With SevenNet-l3i5 (machine-learned potential), we obtain for NiCuAl2 in Cmmm a shear modulus (Hill average) of 44.50 GPa, a Young's modulus (Hill average) of 120.1 GPa, a Poisson's ratio (Hill average) of 0.349, a longitudinal speed of sound in a polycrystal of 6.216 km/s, a transverse speed of sound in a polycrystal of 2.994 km/s and an elastic Debye temperature of 408.7 K. With r²SCAN, we obtain for monoclinic yttrium scandium indium nitride Y2Sc3InN6 in #12 a shear modulus (Hill average) of 126.8 GPa and a Young's modulus (Hill average) of 310.9 GPa. Calculations on monoclinic Ga2NbSbO8 in #8 with MACE-MPA-0 (machine-learned potential) yield a shear modulus (Hill average) of 55.45 GPa, a Young's modulus (Hill average) of 148.4 GPa, a Poisson's ratio (Hill average) of 0.338, a longitudinal speed of sound in a polycrystal of 6.633 km/s, a transverse speed of sound in a polycrystal of 3.278 km/s and an elastic Debye temperature of 466.8 K. With PET-OMat-S (machine-learned potential), we obtain for cubic dicobalt phosphide (Co2P) in #225 (on the lattice of Ir2P) a shear modulus (Hill average) of 40.73 GPa, a Young's modulus (Hill average) of 97.81 GPa, an elastic constant C11 of 164.4 GPa, an elastic constant C12 of -0.45 GPa, an elastic constant C44 of 24.34 GPa and a Poisson's ratio (Hill average) of 0.201. Calculations on hexagonal hafnium molybdenum nitride HfMo2N3 in #194 with SevenNet-l3i5 (machine-learned potential) yield a shear modulus (Hill average) of 92.90 GPa, a Young's modulus (Hill average) of 238.5 GPa, an energy relative to the P-6m2 order of 1.806 meV/atom, a Poisson's ratio (Hill average) of 0.284, a longitudinal speed of sound in a polycrystal of 5.434 km/s and a transverse speed of sound in a polycrystal of 2.986 km/s. Calculations on orthorhombic Ga2SiO5 in #58 with SevenNet-l3i5+D3(BJ) (machine-learned potential) yield a shear modulus (Hill average) of 64.78 GPa, a Young's modulus (Hill average) of 166.3 GPa, a Poisson's ratio (Hill average) of 0.284, a longitudinal speed of sound in a polycrystal of 7.039 km/s, a transverse speed of sound in a polycrystal of 3.867 km/s and an elastic Debye temperature of 562.8 K. Calculations on YTaPt2 in Amm2 with SevenNet-0 (machine-learned potential) yield a shear modulus (Hill average) of 33.05 GPa, a Young's modulus (Hill average) of 92.77 GPa, a Poisson's ratio (Hill average) of 0.403, a longitudinal speed of sound in a polycrystal of 3.791 km/s, a transverse speed of sound in a polycrystal of 1.526 km/s and an elastic Debye temperature of 191.8 K. With PET-OMAD-S+D3(BJ) (machine-learned potential), we obtain for CuAu-type In0.5Ga0.5P a shear modulus (Hill average) of 34.37 GPa, a Young's modulus (Hill average) of 89.71 GPa, an elastic constant C11 of 130.2 GPa, an elastic constant C12 of 37.37 GPa, an elastic constant C13 of 61.25 GPa and an elastic constant C33 of 110.6 GPa. Calculations on In2Ga2AlN5 in C222 with PET-OMAD-S (machine-learned potential) yield a shear modulus (Hill average) of 74.55 GPa, a Young's modulus (Hill average) of 193.7 GPa, a highest zone-centre vibration of the computed cell of 699.5 cm⁻¹, an energy relative to the Imm2 order of -0.957 meV/atom, a Poisson's ratio (Hill average) of 0.299 and a Vickers hardness (empirical estimate) of 11.26 GPa. Calculations on Ge5Si7 in Pmm2 with GFN1-xTB (tight binding) yield a shear modulus (Hill average) of 40.07 GPa and a Young's modulus (Hill average) of 102.7 GPa. With SevenNet-l3i5 (machine-learned potential), we obtain for orthorhombic potassium aluminum zirconium oxide KAlZr2O6 in #38 a shear modulus (Hill average) of 23.88 GPa, a Young's modulus (Hill average) of 63.68 GPa, a Poisson's ratio (Hill average) of 0.333, a longitudinal speed of sound in a polycrystal of 5.610 km/s, a transverse speed of sound in a polycrystal of 2.806 km/s and an elastic Debye temperature of 352.0 K. Calculations on NaThCuS3 in Cmcm with GGA-PBEsol yield a shear modulus (Hill average) of 18.18 GPa, a Young's modulus (Hill average) of 47.07 GPa, a Poisson's ratio (Hill average) of 0.295, a longitudinal speed of sound in a polycrystal of 3.454 km/s and a transverse speed of sound in a polycrystal of 1.863 km/s.